Formula & Space group & Theory & Volume per atom [Å³ per atom] \\
\hline
AlSe (aluminum monoselenide) & C2/m, monoclinic & optB88-vdW & 26.8 \\
Au-Ag-In compound AuAg₂In & Fm3̄m, cubic & DFT (PBE) & 19.0 \\